HSE06 ΔSCF on r2SCAN geometries predicts that the B_Si–F_i center in c-Si (charge 0, atom: B with 4 Si at 2.01 to 2.09 Å, part of the defect) (remark: such values missed their lab check, which had only other elements; one k-point can split like atoms by about 0.3 eV) has a core-level B 1s binding-energy shift (relative to B on Si's site at charge -1) of 0.26 eV.
scalar-relativistic PBE0 gives a free pair of neutral fluorine and neon atoms (lowest electronic state found, head-on collision, by centre-of-mass energy) (remark: not checked against measurements) a distance of closest approach (at 1 eV) of 1.660 Å, a distance of closest approach (at 3 eV) of 1.436 Å, a distance of closest approach (at 10 eV) of 1.188 Å, a distance of closest approach (at 30 eV) of 0.896 Å, a distance of closest approach (at 100 eV) of 0.644 Å and a distance of closest approach (at 300 eV) of 0.4653 Å.
GGA-PBEsol predicts that the band of the antisymmetric N-H stretch of weakly hydrogen-bonded NH2 bonded to Si (9 modes per cell) on β-Si3N4(0001) with 6.0 NH2 and 6.0 NH per nm² (1.5 nm² cell) (remark: such values missed their lab check in r2SCAN+rVV10) has a harmonic wavenumber (intensity-weighted mean) of 3509 cm-1.
r2SCAN+rVV10 gives monoclinic ZrO2 (P21/c) alloyed with Sc and Ta at 3.12% and 3.12% of the metal sites, respectively (stress-free, one quasi-random Zr30ScTaO64 cell) (remark: not checked against measurements) a Hill bulk modulus of 170 GPa and a Hill shear modulus of 93 GPa.
rev-vdW-DF2 predicts that the band of the Si-O stretch of OH bonded to Si (mixed with the motion of the slab's own bonds; the 2nd highest in wavenumber of 3 such; one mode per cell) at the reacting site after the step O-H* + Si(nPr)(OMe)3 → O-Si(nPr)(OMe)2* + MeOH on α-cristobalite SiO2(101) with a single-silanol density of 4.9 nm⁻² (1.6 nm² cell) (remark: the product may have lower forms) has a mean length of the stretching bonds of 1.633 Å.
PBE0-D3(BJ) on r2SCAN+rVV10 geometries gives the reaction Si-N + HBr → Si-Br + H-N of one molecule with one Si-N bond in Si2N2O in the amorphous state (at one 1.76 Å bond picked as typical, with the attacked Si bonded to 1 O and 3 N, and the leaving N to 3 Si at angles of 134° and 139° to the bond) (remark: a learned potential made the glass) a calculated gap of the cell at Γ (before the molecule comes) of 5.91 eV.
TASK on r2SCAN geometries gives crystalline GaAs (F-43m) containing 6.25 Mg_Ga impurities per hundred Ga sites (1.4×10²¹ cm⁻³) (periodic array of neutral dopants, at the undoped r2SCAN lattice, no spin-orbit coupling) (remark: not checked against measurements) a Fermi level below the valence band edge of 0.324 eV and a Fermi level below the conduction band edge of 1.965 eV.
RPBE ΔSCF on r2SCAN+rVV10 geometries predicts that an F atom (in F5Mo; bonded to Mo, and to Co of the surface; F-Mo 2.04 Å, F-surface Co 2.02 Å; one of 2 alike) of reacted MoF6 (split into F5Mo (on Co) and F (on Co)) on pristine cobalt (0001) substrate (coverage 1.19 per nm²) (remark: its lab check passed, but had no case like this; other products may be lower) has a core-level F 1s binding energy (from the Fermi level, calibrated to one measured line) of 683.55 eV.
B2GP-PLYP-D3(BJ)//ωB97X-D3(BJ) predicts that the gas-phase ion-pair formation e⁻ + LaCl3(NH3) → LaCl2(NH3)⁺ + Cl⁻ + e⁻ (remark: not checked against measurements) has a thermochemical threshold energy at 0 K of 7.27 eV.
ωB97M(2)//PBE0-D3(BJ) gives the gas-phase reaction [AgMe]2 → 2 AgMe (remark: not checked against measurements) a dissociation enthalpy at 298 K of 84.4 kJ/mol.
HSE06 hybrid DFT predicts that the Σ3 (112)[1-10] symmetric tilt grain boundary in rock-salt MgO (remark: not checked against measurements) has a grain boundary energy of 2.153 J/m².
r2SCAN+rVV10 gives a Te_S center in 2H-S2W a Bader charge of the Te atom (defect charge 0) of -0.11 e.